Computed values

* Na3LuCl6 in R3, #146: r²SCAN (remark: doubtful) effective mass of electrons 2.15 m_e
* Tl3SbSe3 in R3m, #160: PBEsol effective mass of electrons 0.27 m_e
* Li2Lu2STe3 in C2, #5: optB88-vdW effective mass of electrons 0.78 m_e
* Li6PO5F in F-43m, #216: SOGGA effective mass of electrons 0.64 m_e
* Cs2GaF5 in P4/mmm, #123: r2SCAN+SOC effective mass of electrons 0.56 m_e
* LiInAs in P-3m1, #164: r²SCAN (remark: doubtful: the gap is so narrow that the bands may be inverted) effective mass of electrons 0.06 m_e
* LuInW2O8 in P-3m1, #164: r²SCAN (remark: doubtful) effective mass of electrons 1.33 m_e
* PoAl2S4 in I4/m: r2SCAN+D3(BJ) (remark: doubtful) effective mass of electrons 0.98 m_e
* Rb3KSe2 in P-4m2, #115: PBEsol effective mass of electrons 0.31 m_e
* Bi2Sb2S2Te3Se in Cm: optB86b-vdW effective mass of electrons 0.14 m_e
* CuAg2C3N3S3 in Cm, #8: r²SCAN effective mass of electrons 0.59 m_e
* Cd3Zn3S2Se4 in P3m1: optB86b-vdW+U effective mass of electrons 0.10 m_e
* ZnSiO3 in R3c, #161: r²SCAN effective mass of electrons 0.34 m_e
* ZrVSi2O7 in C2, #5: r²SCAN effective mass of electrons 2.14 m_e
* Zn2GeSiN4 in Pm, #6: r²SCAN effective mass of electrons 0.23 m_e
* BaPbNb2N2O4 in I4mm: PBEsol (remark: doubtful) effective mass of electrons 0.53 m_e
* MnNi2O6 in P-31m, #162: r2SCAN+rVV10 effective mass of electrons 1.10 m_e
* Mg2AlGa3O8 in Cm, #8: PBEsol effective mass of electrons 0.29 m_e
* MgZnGe2As4 in I-4: HSE06 effective mass of electrons 0.08 m_e
* CsRbNaIrCl6 in F-43m, #216: LDA effective mass of electrons 0.61 m_e
* Ag3VTe4 in P-43m: LDA (remark: doubtful) effective mass of electrons 1.43 m_e
* Ag2HgGeTe4 in I-42m: HSE06 (remark: doubtful: the gap is so narrow that the bands may be inverted) effective mass of electrons 0.03 m_e
* Ag2CdSiS3Se in Cm, #8: PBEsol effective mass of electrons 0.15 m_e
* BaPbSnO4 in Cmcm, #63: r²SCAN effective mass of electrons 0.47 m_e
* B12AsP in R3m: LDA effective mass of electrons 0.36 m_e
* MgCdZn2Te4 in Cm, #8: PBEsol effective mass of electrons 0.09 m_e
* BaSrCd2O2S2 in P3m1, #156: LDA+U effective mass of electrons 0.22 m_e
* B4PAs2Sb in R3m: GFN1-xTB (tight binding) effective mass of electrons 0.36 m_e
* InGeO3 in P-31m, #162: r2SCAN+rVV10 effective mass of electrons 0.26 m_e
* Ag2Au2Br3Cl5 in P1, #1: PBEsol+D3 effective mass of electrons 0.97 m_e
* Sr2GeI6 in R-3m, #166: HSE06+D3(BJ) effective mass of electrons 0.37 m_e
* CdZn3SeTe3 in R3m: PBEsol effective mass of electrons 0.08 m_e